- Ti on W's site in free-standing monolayer WSe2 (2H) under 2% biaxial tension: r2SCAN+rVV10 (remark: not checked against measurements) ΔHf(q = 0) vs hcp Ti and bcc W -1.12 eV
- As on W's site in free-standing monolayer 2H-WS2: r2SCAN+rVV10 (remark: a lower bound, as the guest's own compounds aren't counted; not checked against measurements) E^f[D^0] at the W-rich limit, with solid As as the As reservoir 5.63 eV, E^f[D^0] at the S-rich limit, with solid As as the As reservoir 3.08 eV
- Cl on N's site beside Cl on N's site in free-standing monolayer h-BN: rev-vdW-DF2 (remark: not checked against measurements) formation energy when neutral (from Cl2 gas and N2 gas) 7.46 eV